At the r²SCAN+D4 level, Sb2Se (space group P-3m1) (metal: Li, role: anode) shows a mean voltage with Li down to 0.05 V of 1.21 V, a capacity for Li down to 0.05 V of 665 mAh/g and a change of volume with Li down to 0.05 V of 140 %.